Simulation summary

| formula | system | functional | remark | result |
|---|---|---|---|---|
| amorphous HfO2 with 6.7 OH/nm² | reaction O-H* + Y(MeCp)3 → O-Y(MeCp)2* + MeCpH (Y(MeCp)3 = tris(methylcyclopentadienyl)yttrium) at a full inhibitor layer of butanethiol (bound by BuSH + OH* → C4H9S* + H2O; 3.3 per nm²), less one molecule per cell,, 1.19 nm² of surface per supercell | ωB97M-V//r2SCAN+rVV10 | not checked against measurements; one patch of a glass that a learned potential made | adsorbed-product state energy with respect to the isolated reactants -1.40 eV |
| Si(100)-(2×1) surface with one NH2 and one H per dimer and all NH2 groups aligned on one side of the row | reaction N-H* + MoOCl4 → N-MoOCl3* + HCl, A = 1.18 nm², P = 10 Pa | transition-state theory on HSE06-D3(BJ)//r2SCAN+rVV10 | r2SCAN+rVV10 missed its lab check on sticking probabilities; an electron probably moves on adsorption; the adsorbed by-product has given its proton to another atom; the path was followed in a higher electronic state | lg(r_net / s⁻¹) per site, competing pathways excluded, T = 150 °C 1.8; lg(r_net / s⁻¹) per site, competing pathways excluded, T = 250 °C 3.6; lg(r_net / s⁻¹) per site, competing pathways excluded, T = 350 °C 4.0; lg(r_net / s⁻¹) per site, competing pathways excluded, T = 450 °C 3.7 |
| bare Ru(0001) slab | reaction NiCp2 → C10H9Ni* + H* (by C-H scission; NiCp2 = bis(cyclopentadienyl)nickel) at a full inhibitor layer of aniline (bound by aniline → C6H6N* + ½ H2; 1.9 per nm²), less one molecule per cell,, A = 1.57 nm², P = 10 Pa | transition-state theory on rev-vdW-DF2//r2SCAN+rVV10 | not checked against measurements; a higher saddle may lie on the way; assumes that the H is carried off; with estimated vibrations | lg(r_net / s⁻¹) per site, competing pathways excluded, T = 150 °C 4.3; lg(r_net / s⁻¹) per site, competing pathways excluded, T = 250 °C 4.2; lg(r_net / s⁻¹) per site, competing pathways excluded, T = 350 °C 4.2 |
| bare Cu(111) slab | tricarbonyl(trimethylenemethane)ruthenium adsorbed on a full inhibitor layer of hexafluoroacetylacetone (enol) (bound by Hhfac → C5HO2F6* + ½ H2; 2.7 per nm²), less one molecule per cell,, A = 1.48 nm², P = 10 Pa | transition-state theory on rev-vdW-DF2//r2SCAN+rVV10 | not checked against measurements; the inhibitors move aside, over an unknown barrier; with estimated vibrations | common logarithm of the fraction of sites occupied by the intact molecule at equilibrium at 250 °C, disregarding reactions -8.6 |
| bare W(110) slab | HfCl4 adsorbed on a full inhibitor layer of FC6H4NH2 (bound by FC6H4NH2 → C6H5NF* + ½ H2; 2.7 per nm²), less one molecule per cell,, 1.48 nm² of surface per supercell | r2SCAN+rVV10 | not checked against measurements | molecular adsorption energy (negative if bound) -1.97 eV |
| Si0.5Ge0.5(100) surface in which each Si–Ge dimer has OH on Si and H on Ge, with the OH alternating between the two sides of the row | reaction Ge-H* + MoOCl4 → Ge-Cl* + MoHOCl3, 1.22 nm² of surface per supercell | r2SCAN+rVV10 | one random arrangement of the alloy | r(Ge–Cl) for the bond formed, product structure 2.26 Å |
| Ru(0001) surface covered by disordered RuO2 with 3.8 OH/nm² (Ru native-oxide model) | reaction Hf(NMe2)4 → C8H23HfN4* + H* (by C-H scission; Hf(NMe2)4 = tetrakis(dimethylamido)hafnium) at a full inhibitor layer of bis(dimethylamino)dimethylsilane (bound by SiMe2(NMe2)2 + H* → SiC4H12N* + C2H7N; 1.9 per nm²), A = 1.57 nm², P = 10 Pa | transition-state theory on rev-vdW-DF2//r2SCAN+rVV10 | not checked against measurements; its electronic state is in doubt; one patch of a glass that a learned potential made; with estimated vibrations | lg(r_net / s⁻¹) per site, competing pathways excluded, T = 150 °C -9.5; lg(r_net / s⁻¹) per site, competing pathways excluded, T = 250 °C -8.7; lg(r_net / s⁻¹) per site, competing pathways excluded, T = 350 °C -8.1 |
| bare Mo(110) slab | Mo(CO)6 adsorbed on a full inhibitor layer of diethyl sulfide (bound by Et2S → C2H5S* + C2H5*; 2.6 per nm²), 1.54 nm² of surface per supercell | transition-state theory on rev-vdW-DF2//r2SCAN+rVV10 | not checked against measurements; with estimated vibrations | Arrhenius activation energy for molecular desorption (250 °C) 0.38 eV; log10 of the rate coefficient for molecular desorption in s⁻¹ at 150 °C 11.9; log10 of the rate coefficient for molecular desorption in s⁻¹ at 250 °C 12.8 |
| TiN(111) surface with 1 ML of NH at the lattice positions of the next N layer | reaction N-H* + Ru(dmbd)(CO)3 → N-Ru(CO)3(dmbd·H)* (Ru(dmbd)(CO)3 = tricarbonyl(2,3-dimethylbutadiene)ruthenium), A = 0.93 nm², P = 10 Pa | transition-state theory on r2SCAN+rVV10 | this method missed its lab check on sticking probabilities; a structure isn't fully relaxed; crowded by its periodic images; the path was followed in a higher electronic state; the product can fall back, so it assumes a further step that takes 1 s; with estimated vibrations | lg(r_net / s⁻¹) per site, competing pathways excluded, T = 150 °C -19.2; lg(r_net / s⁻¹) per site, competing pathways excluded, T = 250 °C -18.0; lg(r_net / s⁻¹) per site, competing pathways excluded, T = 350 °C -17.2; lg(r_net / s⁻¹) per site, competing pathways excluded, T = 450 °C -16.5 |
| SiOCH, modeled as methylated amorphous SiO2 with 2.8 Si-CH3 and 1.4 OH per nm² | reaction O-[C3H9Si]* + Ir(MeCp)(chd) → O-Ir(chd)* + [C3H9Si]MeCp (Ir(MeCp)(chd) = (1,3-cyclohexadiene)(methylcyclopentadienyl)iridium) at a full inhibitor layer of (dimethylamino)trimethylsilane (bound by SiMe3(NMe2) + H* → SiC3H9* + C2H7N; 0.7 per nm²), 1.45 nm² of surface per supercell | ωB97M-V//r2SCAN+rVV10 | not checked against measurements; one patch of a glass that a learned potential made; the slab may have a lower form | adsorbed-product state energy with respect to the isolated reactants 2.54 eV; reaction energy including product desorption, relative to the separated reactants 2.86 eV |
| amorphous MoO3 with 4.1 OH per nm² (a model of molybdenum's native oxide) | reaction [C2H5O]* + HfCl4 → Cl* + [C2H5O]HfCl3 at a full inhibitor layer of ethanol (bound by EtOH + OH* → C2H5O* + H2O; 3.4 per nm²), less one molecule per cell,, 1.46 nm² cell, gas at 10 Pa | transition-state theory on optB88-vdW//r2SCAN+rVV10 | not checked against measurements; in the adsorbed product the ligand only bridges to the surface; one patch of a glass that a learned potential made; other bonds change too; with estimated vibrations | −kB d ln k_des/d(1/T) of the gaseous product at 250 °C 1.82 eV; log10 of the first-order rate constant for desorption of the gaseous product in s⁻¹ at 250 °C 2.1 |
| a-Si3N4 with an areal density of 4.3 per nm² for NH2 and 4.3 per nm² for NH | reaction N-H* + HfCl4 → N-HfCl3* + HCl at a full inhibitor layer of pinacolborane (bound by HBpin + H* → BC6H12O2* + H2; 1.7 per nm²), A = 1.16 nm², P = 10 Pa | transition-state theory on r2SCAN+rVV10 | not checked against measurements; an unconfirmed saddle; its edge-sharing tetrahedra may be unusually reactive; one patch of a glass that a learned potential made; the separated products may be too high; the slab has a lower form; with estimated vibrations | lg(r_net / s⁻¹) per site, competing pathways excluded, T = 150 °C -2.5; lg(r_net / s⁻¹) per site, competing pathways excluded, T = 250 °C 0.7; lg(r_net / s⁻¹) per site, competing pathways excluded, T = 350 °C 1.8 |
| bare Pt(111) slab | reaction MoCl5 → MoCl4* + Cl* at a full inhibitor layer of butanal (bound by butanal → C4H7O* + ½ H2; 5.4 per nm²), 1.67 nm² of surface per supercell | optB88-vdW//r2SCAN+rVV10 | not checked against measurements; the inhibitors move aside, over an unknown barrier; the reference layer relaxed to a lower form | transition-state energy relative to the separated reactants 0.85 eV; ETS(inhibited) − ETS(uninhibited), each at its best site 3.20 eV |
| hydroxylated m-ZrO2(-111) with 4.5 × 10¹⁴ bridging OH/cm² | reaction O-H* + Mo(cht)(CO)3 → O-Mo(CO)3(cht·H)* (Mo(cht)(CO)3 = tricarbonyl(cycloheptatriene)molybdenum), A = 1.33 nm², P = 10 Pa | transition-state theory on HSE06-D3(BJ)//r2SCAN+rVV10 | r2SCAN+rVV10 missed its lab check on sticking probabilities; a lower, reacted state exists; includes a rearrangement of the surface; the product can fall back, so it assumes a further step that takes 1 s | lg(r_net / s⁻¹) per site, competing pathways excluded, T = 150 °C -6.1; lg(r_net / s⁻¹) per site, competing pathways excluded, T = 250 °C -7.8; lg(r_net / s⁻¹) per site, competing pathways excluded, T = 350 °C -8.9; lg(r_net / s⁻¹) per site, competing pathways excluded, T = 450 °C -9.7 |
| amorphous Al2O3 with 7.2 OH/nm² after ruthenocene reacts as O-H* + RuCp2 → O-Ru(C5H5)* + CpH | reaction Ru(C5H5)* + H2 → RuH* + CpH, 1.11 nm² of surface per supercell | ωB97M-V//r2SCAN+rVV10 | not checked against measurements; one patch of a glass that a learned potential made; the slab has a lower form | adsorbed-product state energy with respect to the isolated reactants 0.48 eV; reaction energy including product desorption, relative to the separated reactants 3.70 eV; overall energy change from isolated reactants to isolated products (with annealing of the surface) 3.06 eV; energy of desorption of the volatile product 3.22 eV |
| wurtzite-type CoO(0001) surface with a bridging OH coverage of 5.7 nm⁻² (model of the native oxide of Co) | H2O adsorbed on a full inhibitor layer of 3-hexyne (bound by hexyne + H* → C6H11*; 2.8 per nm²), 1.40 nm² of surface per supercell | optB88-vdW//r2SCAN+rVV10 | r2SCAN+rVV10 missed its lab check on layers' densities and losses; includes a rearrangement of the surface; this method nearly closes the oxide's gap | molecular adsorption energy (negative if bound) -0.79 eV |